Simulation summary

1. Mg2SnSiN4 (I-4), neutral Mg vacancy (site 1 of 2), 32-atom cell: LDA mean outward shift of the defect site's first shell of neighbours 0.197 Å, largest shift of a host atom 0.198 Å